Simulation summary

Task: estimate the PET-OMat, harmonic, on a structure that the potential relaxed and DFT didn't result for LiGdIrH6 in F-43m (element: H).
Answer: MLIP-predicted lowest ω_opt(Γ) (< 0 if imaginary) 113 cm⁻¹, MLIP highest zone-center phonon frequency without the non-analytical correction 1830 cm⁻¹, lowest phonon frequency at cell-doubling wavevectors from a machine-learning potential (negative if imaginary) 50 cm⁻¹, wavenumber of the largest imaginary mode from a machine-learned force field (written as negative, 0 if absent) 0 cm⁻¹, phonon ω_max (MLIP) 1830 cm⁻¹ and mean phonon frequency ⟨ω⟩ (MLIP) 715 cm⁻¹

Task: estimate the a learned potential, harmonic, on a structure that the potential relaxed and DFT didn't result for orthorhombic BaNi₄Sb₄ in Cmcm (element: Ba).
Answer: MLIP-predicted lowest ω_opt(Γ) (< 0 if imaginary) 11 cm⁻¹, MLIP highest zone-center phonon frequency without the non-analytical correction 258 cm⁻¹, lowest phonon frequency at cell-doubling wavevectors from a machine-learning potential (negative if imaginary) 8 cm⁻¹, wavenumber of the largest imaginary mode from a machine-learned force field (written as negative, 0 if absent) 0 cm⁻¹, phonon ω_max (MLIP) 258 cm⁻¹ and mean phonon frequency ⟨ω⟩ (MLIP) 130 cm⁻¹

Task: estimate the a learned potential, harmonic, on a structure that the potential relaxed and DFT didn't result for hexagonal Sc₃Mg₃Pd₂Ag in P6̄2m.
Answer: MLIP-predicted lowest ω_opt(Γ) (< 0 if imaginary) 83 cm⁻¹, MLIP highest zone-center phonon frequency without the non-analytical correction 300 cm⁻¹, lowest phonon frequency at cell-doubling wavevectors from a machine-learning potential (negative if imaginary) 12 cm⁻¹, wavenumber of the largest imaginary mode from a machine-learned force field (written as negative, 0 if absent) 0 cm⁻¹, phonon ω_max (MLIP) 300 cm⁻¹ and mean phonon frequency ⟨ω⟩ (MLIP) 160 cm⁻¹

Q: What does a learned potential, harmonic, on a structure that the potential relaxed and DFT didn't give for monoclinic Ca₅MgP₄ in P2₁/m?
A: The MLIP-predicted lowest ω_opt(Γ) (< 0 if imaginary) is 71 cm⁻¹, the MLIP highest zone-center phonon frequency without the non-analytical correction is 369 cm⁻¹, the lowest phonon frequency at cell-doubling wavevectors from a machine-learning potential (negative if imaginary) is 34 cm⁻¹, the wavenumber of the largest imaginary mode from a machine-learned force field (written as negative, 0 if absent) is 0 cm⁻¹, the phonon ω_max (MLIP) is 402 cm⁻¹ and the mean phonon frequency ⟨ω⟩ (MLIP) is 205 cm⁻¹.

Task: estimate the a learned potential, harmonic, on a structure that the potential relaxed and DFT didn't result for LiWO4H in P-1.
Answer: MLIP-predicted lowest ω_opt(Γ) (< 0 if imaginary) -291 cm⁻¹, MLIP highest zone-center phonon frequency without the non-analytical correction 3801 cm⁻¹, lowest phonon frequency at cell-doubling wavevectors from a machine-learning potential (negative if imaginary) -370 cm⁻¹, wavenumber of the largest imaginary mode from a machine-learned force field (written as negative, 0 if absent) -370 cm⁻¹ and phonon ω_max (MLIP) 3814 cm⁻¹

Q: What does a learned potential, harmonic, on a structure that the potential relaxed and DFT didn't give for BaSr2As2 in P-3m1 (element: Sr)?
A: The MLIP-predicted lowest ω_opt(Γ) (< 0 if imaginary) is 73 cm⁻¹, the MLIP highest zone-center phonon frequency without the non-analytical correction is 165 cm⁻¹, the lowest phonon frequency at cell-doubling wavevectors from a machine-learning potential (negative if imaginary) is 40 cm⁻¹, the wavenumber of the largest imaginary mode from a machine-learned force field (written as negative, 0 if absent) is 0 cm⁻¹, the phonon ω_max (MLIP) is 197 cm⁻¹ and the mean phonon frequency ⟨ω⟩ (MLIP) is 109 cm⁻¹.

Q: What does a learned potential, harmonic, on a structure that the potential relaxed and DFT didn't give for TlPbLaBr6 in P-6?
A: The MLIP-predicted lowest ω_opt(Γ) (< 0 if imaginary) is -21 cm⁻¹, the MLIP highest zone-center phonon frequency without the non-analytical correction is 164 cm⁻¹, the lowest phonon frequency at cell-doubling wavevectors from a machine-learning potential (negative if imaginary) is -18 cm⁻¹, the wavenumber of the largest imaginary mode from a machine-learned force field (written as negative, 0 if absent) is -21 cm⁻¹ and the phonon ω_max (MLIP) is 186 cm⁻¹.

Task: estimate the a learned potential, harmonic, on a structure that the potential relaxed and DFT didn't result for tetragonal BaAg₂Sb₂ in I4/mmm.
Answer: MLIP-predicted lowest ω_opt(Γ) (< 0 if imaginary) -59 cm⁻¹, MLIP highest zone-center phonon frequency without the non-analytical correction 165 cm⁻¹, lowest phonon frequency at cell-doubling wavevectors from a machine-learning potential (negative if imaginary) -41 cm⁻¹, wavenumber of the largest imaginary mode from a machine-learned force field (written as negative, 0 if absent) -59 cm⁻¹ and phonon ω_max (MLIP) 165 cm⁻¹

Task: estimate the a learned potential, harmonic, on a structure that the potential relaxed and DFT didn't result for tetragonal RbNaTl₂Se₄ in I422 (element: Na).
Answer: MLIP-predicted lowest ω_opt(Γ) (< 0 if imaginary) -21 cm⁻¹, MLIP highest zone-center phonon frequency without the non-analytical correction 205 cm⁻¹, lowest phonon frequency at cell-doubling wavevectors from a machine-learning potential (negative if imaginary) -27 cm⁻¹, wavenumber of the largest imaginary mode from a machine-learned force field (written as negative, 0 if absent) -27 cm⁻¹ and phonon ω_max (MLIP) 205 cm⁻¹

Task: estimate the a learned potential, harmonic, on a structure that the potential relaxed and DFT didn't result for Ca4Si9O19F6 in P2.
Answer: MLIP-predicted lowest ω_opt(Γ) (< 0 if imaginary) 30 cm⁻¹, MLIP highest zone-center phonon frequency without the non-analytical correction 1264 cm⁻¹, lowest phonon frequency at cell-doubling wavevectors from a machine-learning potential (negative if imaginary) 13 cm⁻¹, wavenumber of the largest imaginary mode from a machine-learned force field (written as negative, 0 if absent) 0 cm⁻¹, phonon ω_max (MLIP) 1267 cm⁻¹ and mean phonon frequency ⟨ω⟩ (MLIP) 487 cm⁻¹

Q: What does a learned potential, harmonic, on a structure that the potential relaxed and DFT didn't give for cubic Hf₃Co₃Sb₄ in I4̄3d (element: Sb)?
A: The MLIP-predicted lowest ω_opt(Γ) (< 0 if imaginary) is -45 cm⁻¹, the MLIP highest zone-center phonon frequency without the non-analytical correction is 289 cm⁻¹, the lowest phonon frequency at cell-doubling wavevectors from a machine-learning potential (negative if imaginary) is -28 cm⁻¹, the wavenumber of the largest imaginary mode from a machine-learned force field (written as negative, 0 if absent) is -45 cm⁻¹ and the phonon ω_max (MLIP) is 289 cm⁻¹.

Q: What does PET-MAD, harmonic (on a structure that the potential relaxed and DFT didn't) give for orthorhombic YZrNi₂H₆ in Amm2 (element: H)?
A: The MLIP-predicted lowest ω_opt(Γ) (< 0 if imaginary) is 113 cm⁻¹, the MLIP highest zone-center phonon frequency without the non-analytical correction is 1376 cm⁻¹, the lowest phonon frequency at cell-doubling wavevectors from a machine-learning potential (negative if imaginary) is 76 cm⁻¹, the wavenumber of the largest imaginary mode from a machine-learned force field (written as negative, 0 if absent) is 0 cm⁻¹, the phonon ω_max (MLIP) is 1379 cm⁻¹ and the mean phonon frequency ⟨ω⟩ (MLIP) is 664 cm⁻¹.

Q: What does a learned potential, harmonic, on a structure that the potential relaxed and DFT didn't give for tetragonal LiCoAs in P4/nmm?
A: The MLIP-predicted lowest ω_opt(Γ) (< 0 if imaginary) is 138 cm⁻¹, the MLIP highest zone-center phonon frequency without the non-analytical correction is 363 cm⁻¹, the lowest phonon frequency at cell-doubling wavevectors from a machine-learning potential (negative if imaginary) is 42 cm⁻¹, the wavenumber of the largest imaginary mode from a machine-learned force field (written as negative, 0 if absent) is 0 cm⁻¹, the phonon ω_max (MLIP) is 376 cm⁻¹ and the mean phonon frequency ⟨ω⟩ (MLIP) is 234 cm⁻¹.

Task: estimate the a learned potential, harmonic, on a structure that the potential relaxed and DFT didn't result for cubic LiHf₆Be₂₂ in Fm3̄m.
Answer: MLIP-predicted lowest ω_opt(Γ) (< 0 if imaginary) 71 cm⁻¹, MLIP highest zone-center phonon frequency without the non-analytical correction 628 cm⁻¹, lowest phonon frequency at cell-doubling wavevectors from a machine-learning potential (negative if imaginary) 52 cm⁻¹, wavenumber of the largest imaginary mode from a machine-learned force field (written as negative, 0 if absent) 0 cm⁻¹, phonon ω_max (MLIP) 632 cm⁻¹ and mean phonon frequency ⟨ω⟩ (MLIP) 403 cm⁻¹

Q: What does PET-OMAD, harmonic, on a structure that the potential relaxed and DFT didn't give for orthorhombic Cs₂BaO₂ in Ibam (element: Ba)?
A: The MLIP-predicted lowest ω_opt(Γ) (< 0 if imaginary) is -18 cm⁻¹, the MLIP highest zone-center phonon frequency without the non-analytical correction is 363 cm⁻¹, the lowest phonon frequency at cell-doubling wavevectors from a machine-learning potential (negative if imaginary) is -16 cm⁻¹, the wavenumber of the largest imaginary mode from a machine-learned force field (written as negative, 0 if absent) is -18 cm⁻¹ and the phonon ω_max (MLIP) is 389 cm⁻¹.

Task: estimate the a learned potential, harmonic, on a structure that the potential relaxed and DFT didn't result for tetragonal CaPdN in P4/mmm.
Answer: MLIP-predicted lowest ω_opt(Γ) (< 0 if imaginary) 168 cm⁻¹, MLIP highest zone-center phonon frequency without the non-analytical correction 768 cm⁻¹, lowest phonon frequency at cell-doubling wavevectors from a machine-learning potential (negative if imaginary) 76 cm⁻¹, wavenumber of the largest imaginary mode from a machine-learned force field (written as negative, 0 if absent) 0 cm⁻¹, phonon ω_max (MLIP) 772 cm⁻¹ and mean phonon frequency ⟨ω⟩ (MLIP) 277 cm⁻¹

Q: What does a learned potential, harmonic, on a structure that the potential relaxed and DFT didn't give for tetragonal TiSiAs in P4/nmm?
A: The MLIP-predicted lowest ω_opt(Γ) (< 0 if imaginary) is 121 cm⁻¹, the MLIP highest zone-center phonon frequency without the non-analytical correction is 393 cm⁻¹, the lowest phonon frequency at cell-doubling wavevectors from a machine-learning potential (negative if imaginary) is 77 cm⁻¹, the wavenumber of the largest imaginary mode from a machine-learned force field (written as negative, 0 if absent) is 0 cm⁻¹, the phonon ω_max (MLIP) is 436 cm⁻¹ and the mean phonon frequency ⟨ω⟩ (MLIP) is 238 cm⁻¹.

Q: What does PET-MAD, harmonic (on a structure that the potential relaxed and DFT didn't) give for cubic InPb₃ in Pm3̄m?
A: The MLIP-predicted lowest ω_opt(Γ) (< 0 if imaginary) is 23 cm⁻¹, the MLIP highest zone-center phonon frequency without the non-analytical correction is 67 cm⁻¹, the lowest phonon frequency at cell-doubling wavevectors from a machine-learning potential (negative if imaginary) is 14 cm⁻¹, the wavenumber of the largest imaginary mode from a machine-learned force field (written as negative, 0 if absent) is 0 cm⁻¹, the phonon ω_max (MLIP) is 72 cm⁻¹ and the mean phonon frequency ⟨ω⟩ (MLIP) is 47 cm⁻¹.

Q: What does a learned potential, harmonic, on a structure that the potential relaxed and DFT didn't give for rhombohedral Li₂TiWO₆ in R3?
A: The MLIP-predicted lowest ω_opt(Γ) (< 0 if imaginary) is 153 cm⁻¹, the MLIP highest zone-center phonon frequency without the non-analytical correction is 933 cm⁻¹, the lowest phonon frequency at cell-doubling wavevectors from a machine-learning potential (negative if imaginary) is 98 cm⁻¹, the wavenumber of the largest imaginary mode from a machine-learned force field (written as negative, 0 if absent) is 0 cm⁻¹, the phonon ω_max (MLIP) is 956 cm⁻¹ and the mean phonon frequency ⟨ω⟩ (MLIP) is 397 cm⁻¹.

Task: estimate the PET-MAD, harmonic, on a structure that the potential relaxed and DFT didn't result for Li3(N3)Br2 in C2/m (element: Li).
Answer: MLIP-predicted lowest ω_opt(Γ) (< 0 if imaginary) 78 cm⁻¹, MLIP highest zone-center phonon frequency without the non-analytical correction 2211 cm⁻¹, lowest phonon frequency at cell-doubling wavevectors from a machine-learning potential (negative if imaginary) 49 cm⁻¹, wavenumber of the largest imaginary mode from a machine-learned force field (written as negative, 0 if absent) 0 cm⁻¹, phonon ω_max (MLIP) 2249 cm⁻¹ and mean phonon frequency ⟨ω⟩ (MLIP) 353 cm⁻¹

Q: What does a learned potential, harmonic, on a structure that the potential relaxed and DFT didn't give for tetragonal CaMg₄Sn₂Ge in P4/mmm (element: Ca)?
A: The MLIP-predicted lowest ω_opt(Γ) (< 0 if imaginary) is 28 cm⁻¹, the MLIP highest zone-center phonon frequency without the non-analytical correction is 280 cm⁻¹, the lowest phonon frequency at cell-doubling wavevectors from a machine-learning potential (negative if imaginary) is -10 cm⁻¹, the wavenumber of the largest imaginary mode from a machine-learned force field (written as negative, 0 if absent) is -10 cm⁻¹ and the phonon ω_max (MLIP) is 291 cm⁻¹.

Task: estimate the a learned potential, harmonic, on a structure that the potential relaxed and DFT didn't result for tetragonal Rh₅CdZnIn₃₇ in P4.
Answer: MLIP-predicted lowest ω_opt(Γ) (< 0 if imaginary) -6 cm⁻¹, MLIP highest zone-center phonon frequency without the non-analytical correction 205 cm⁻¹, lowest phonon frequency at cell-doubling wavevectors from a machine-learning potential (negative if imaginary) -6 cm⁻¹ and phonon ω_max (MLIP) 207 cm⁻¹

Q: What does a learned potential, harmonic, on a structure that the potential relaxed and DFT didn't give for orthorhombic Zn₂SbN₃ in Imm2 (element: Sb)?
A: The MLIP-predicted lowest ω_opt(Γ) (< 0 if imaginary) is 133 cm⁻¹, the MLIP highest zone-center phonon frequency without the non-analytical correction is 724 cm⁻¹, the lowest phonon frequency at cell-doubling wavevectors from a machine-learning potential (negative if imaginary) is 71 cm⁻¹, the wavenumber of the largest imaginary mode from a machine-learned force field (written as negative, 0 if absent) is 0 cm⁻¹, the phonon ω_max (MLIP) is 774 cm⁻¹ and the mean phonon frequency ⟨ω⟩ (MLIP) is 371 cm⁻¹.

Task: estimate the a learned potential, harmonic, on a structure that the potential relaxed and DFT didn't result for monoclinic PbGeS₃ in Cc.
Answer: MLIP-predicted lowest ω_opt(Γ) (< 0 if imaginary) 42 cm⁻¹, MLIP highest zone-center phonon frequency without the non-analytical correction 442 cm⁻¹, lowest phonon frequency at cell-doubling wavevectors from a machine-learning potential (negative if imaginary) 11 cm⁻¹, wavenumber of the largest imaginary mode from a machine-learned force field (written as negative, 0 if absent) 0 cm⁻¹, phonon ω_max (MLIP) 452 cm⁻¹ and mean phonon frequency ⟨ω⟩ (MLIP) 201 cm⁻¹